First-principles data

* Hf2Pd (No. 227), neutral point defect N_i, 24-atom cell: LDA density of states within about 0.4 eV of the Fermi energy 1.021 states/eV per atom